DFT results

When Ti on Rh's site in RhSi (space group Pnma) is calculated with r2SCAN meta-GGA (remark: not checked against measurements), the solution energy of Ti relative to bulk Ti and bulk Rh is 1.06 eV.
We ran PBEsol on r2SCAN geometries on interstitial gold in TaN (space group P6̄m2, No. 187) (remark: not checked against measurements; it pushes an atom of N off its site) and found that its E_sol(Au) vs. bulk Au is 13.77 eV.
When Si on Nb's site in NbC (space group Fm-3m) (rich limits set by the pure elements or spontaneous vacancies, ignoring other compounds) is calculated with r2SCAN meta-GGA (remark: not checked against measurements), the solution energy of Si under Nb-rich conditions, relative to bulk Si is 2.27 eV and the solution energy of Si under C-rich conditions, relative to bulk Si is 2.20 eV.
We ran r2SCAN meta-GGA on interstitial fluorine in Ta₂C (space group P3̄m1, No. 164) (ground-state site, F–Ta coordination number 4, fluorine uptake from HF with H₂ evolution) (remark: not checked against measurements) and found that its solution energy without ZPE correction is 1.84 eV and its ZPE-corrected solution energy is 1.83 eV.
When the bound S–vacancy pair, with the vacancy on the O site, in IrO₂ (space group P4₂/mnm, No. 136) (S coordinated by 3 Ir and 1 O, vacancy formation energy included, S referenced to S₂ gas and removed O to elemental O) is calculated with r2SCAN meta-GGA (remark: not checked against measurements), the solution energy without ZPE correction is 1.83 eV and the ZPE-corrected solution energy is 1.90 eV.
We ran PBEsol on r2SCAN geometries on a cobalt atom occupying a palladium lattice site in Pd₂Si (space group P6̄2m, No. 189) (most favorable crystallographically distinct site) (remark: not checked against measurements) and found that its solution energy of Co relative to bulk Co and bulk Pd is 0.73 eV.
When one Xe atom in bond-switching model of amorphous SiO₂ at normal density (min.-energy site, 1 cell, d(center–nearest atom) = 3.22 Å in pristine glass, min. contact d(Xe···O) = 3.30 Å) is calculated with PBE0-D3(BJ) on r2SCAN+rVV10 geometries (remark: not checked against measurements; the glass is a bond-switching model), the energy of solution from the gas phase (negative if energetically favourable) is -0.26 eV.
We ran rev-vdW-DF2 on r2SCAN+rVV10 geometries on one CO2 molecule in amorphous As2Se3 (at one cell's lowest site, centred 2.81 Å from the nearest atom of the undisturbed glass, closest contact O to As 3.11 Å) (remark: not checked against measurements; a learned potential made the glass) and found that its energy of solution from the gas phase (negative if energetically favourable) is -0.19 eV.
When a hafnium atom occupying a nickel lattice site in Ni₃Si (space group Pm3̄m, No. 221) is calculated with r2SCAN meta-GGA (remark: not checked against measurements), the solution energy of Hf relative to bulk Hf and bulk Ni is 0.78 eV.
We ran PBEsol on r2SCAN geometries on an indium atom occupying a nitrogen lattice site in AlTi₂N (space group P6₃/mmc, No. 194) (remark: not checked against measurements) and found that its solution energy of In relative to bulk In and N₂ is 10.61 eV.
We ran PBEsol on r2SCAN geometries on Li on Ti's site in RuTi (space group Pm-3m) (remark: not checked against measurements; may not be converged with the cell's size) and found that its solution energy of Li relative to bulk Li and bulk Ti is 1.52 eV.
When a bismuth atom occupying a nitrogen lattice site in Ti₂N (space group P4₂/mnm, No. 136) is calculated with RPBE on r2SCAN geometries (remark: not checked against measurements), the solution energy of Bi relative to bulk Bi and N₂ is 10.06 eV.
We ran optB86b-vdW on r2SCAN geometries on a tantalum atom occupying a molybdenum lattice site in MoC (space group P6̄m2, No. 187) (remark: not checked against measurements) and found that its solution energy of Ta relative to bulk Ta and bulk Mo is -0.19 eV.
When the bound Cl–vacancy pair, with the vacancy on the Zr site, in ZrSi₂ (space group Cmcm, No. 63) (V_Zr-trapped Cl, 3 Zr/7 Si coordination, host Si relaxed away from lattice sites, V_Zr formation counted, referenced to Cl₂(g) and pure Zr) is calculated with r2SCAN meta-GGA (remark: not checked against measurements), the solution energy without ZPE correction is 5.22 eV and the ZPE-corrected solution energy is 5.23 eV.
When Os on Al's site in RuAl (space group Pm-3m) is calculated with r2SCAN meta-GGA (remark: not checked against measurements), the solution energy of Os relative to bulk Os and bulk Al is 2.07 eV.
When substitutional indium in Os (space group P6₃/mmc, No. 194) is calculated with PBEsol on r2SCAN geometries (remark: not checked against measurements), the E_sol(In) vs. bulk In is 2.15 eV.
When one H2 molecule in a-Sc₂O₃ (min.-energy site, 1 cell, d(center–nearest atom) = 2.07 Å in pristine glass, min. contact d(H···O) = 1.84 Å) is calculated with r2SCAN on r2SCAN+rVV10 geometries (remark: not checked against measurements; a learned potential made the glass; for the intact gas, which may also react with the glass), the energy of solution from the gas phase (negative if energetically favourable) is 0.60 eV.
We ran r2SCAN meta-GGA on interstitial titanium in ZrB₂ (space group P6/mmm, No. 191) (remark: not checked against measurements; may not be converged with the cell's size) and found that its E_sol(Ti) vs. bulk Ti is 10.96 eV.
When an extra Ru atom in amorphous GeO2 (charge +1, Fermi level at mid-gap, mean over cells' lowest sites) is calculated with r2SCAN meta-GGA (remark: not checked against measurements; a learned potential made the glass), the solution energy with bulk ruthenium as the reference state is 2.11 eV and the solution energy relative to an isolated Ru atom is -4.16 eV.
We ran r2SCAN meta-GGA on interstitial magnesium in NbB₂ (space group P6/mmm, No. 191) (remark: not checked against measurements; the ideal crystal is unstable in this method; it pushes an atom of B off its site) and found that its E_sol(Mg) vs. bulk Mg is 9.59 eV.
We ran RPBE on rescaled r2SCAN geometries on B trapped at a vacancy of P in MoP (space group P-6m2) (B next to 6 Mo, including the vacancy's formation, B taken from α-rhombohedral B, removed P referred to the pure element) (remark: not checked against measurements) and found that its solution energy without ZPE correction is 1.03 eV.
When interstitial C in VSi2 (space group P6222) (most stable site, C next to 4 Si and 4 V, C taken from CH4 with release of H2) is calculated with r2SCAN+rVV10 on rescaled r2SCAN geometries (remark: not checked against measurements), the solution energy without ZPE correction is 3.97 eV and the ZPE-corrected solution energy (ZPE from r2SCAN) is 3.40 eV.
We ran r2SCAN meta-GGA on an osmium atom occupying a silicon lattice site in CoSi₂ (space group Fm3̄m, No. 225) (rich limits from the elemental reference phases or the onset of spontaneous vacancy formation, neglecting secondary compound phases) (remark: not checked against measurements) and found that its solution energy of Os under Co-rich conditions, relative to bulk Os is 0.32 eV and its solution energy of Os under Si-rich conditions, relative to bulk Os is 0.93 eV.
We ran DD-PBE0 on r2SCAN geometries on an interstitial Fe solute atom in hydrogenated amorphous silicon carbonitride SiCN:H (39% H) (q = +3, midgap Fermi level, mean over the most stable site in each supercell) (remark: not checked against measurements; the glass is a bond-switching model; charge or spin leaves the guest in some cells; an electronic state is unsure; the glass settled further in some cells; this method may prefer other sites) and found that its solution energy relative to an isolated Fe atom is 3.04 eV.
We ran r2SCAN meta-GGA on an yttrium atom occupying a copper lattice site in Al₂Cu (space group I4/mcm, No. 140) (remark: not checked against measurements) and found that its solution energy of Y relative to bulk Y and bulk Cu is 2.54 eV.
We ran r2SCAN+rVV10 on r2SCAN geometries on an extra Ag atom in amorphous La2O3 (charge -1, Fermi level at mid-gap, mean over cells' lowest sites) (remark: not checked against measurements; a learned potential made the glass; the glass settled further in some cells) and found that its solution energy with bulk silver as the reference state is 1.59 eV and its solution energy relative to an isolated Ag atom is -1.58 eV.
We ran r2SCAN meta-GGA on a rhenium atom occupying an aluminum lattice site in Al₃Ru₂ (space group I4/mmm, No. 139) (most stable of the symmetry-inequivalent sites, chemical-potential limits from the pure elements or the onset of spontaneous vacancies, other compounds neglected) (remark: not checked against measurements) and found that its solution energy of Re under Ru-rich conditions, relative to bulk Re is 0.46 eV and its solution energy of Re under Al-rich conditions, relative to bulk Re is 1.73 eV.
When interstitially incorporated Mo in amorphous Hf₂Si₂O₅N₂ (q = +2, midgap Fermi level, mean over the most stable site in each supercell) is calculated with DD-PBE0 on r2SCAN geometries (remark: not checked against measurements; a learned potential made the glass), the solution energy relative to an isolated Mo atom is -3.68 eV.
When an yttrium atom occupying a zirconium lattice site in ZrC (space group Fm3̄m, No. 225) (rich limits from the elemental reference phases or the onset of spontaneous vacancy formation, neglecting secondary compound phases) is calculated with r2SCAN meta-GGA (remark: not checked against measurements), the solution energy of Y under Zr-rich conditions, relative to bulk Y is 0.82 eV and the solution energy of Y under C-rich conditions, relative to bulk Y is -0.32 eV.
We ran r2SCAN meta-GGA on Y on Ni's site in NiAl (space group Pm-3m) (rich limits set by the pure elements or spontaneous vacancies, ignoring other compounds) (remark: not checked against measurements; may not be converged with the cell's size) and found that its solution energy of Y under Ni-rich conditions, relative to bulk Y is 4.05 eV and its solution energy of Y under Al-rich conditions, relative to bulk Y is 2.99 eV.
We ran PBEsol on r2SCAN geometries on interstitially incorporated Li in amorphous Ta₅₀C₂₅N₂₅ (largest-void insertion with ionic relaxation, mean of the per-site values) (remark: not checked against measurements; a learned potential made the glass; the glass settled further at some sites) and found that its solution energy with bulk lithium as the reference state is -0.69 eV.
We ran r2SCAN+rVV10 on r2SCAN geometries on an extra Ni atom in amorphous MgAl2O4 (charge +1, Fermi level at mid-gap, mean over cells' lowest sites) (remark: not checked against measurements; a learned potential made the glass) and found that its solution energy with bulk nickel as the reference state is 1.50 eV and its solution energy relative to an isolated Ni atom is -3.35 eV.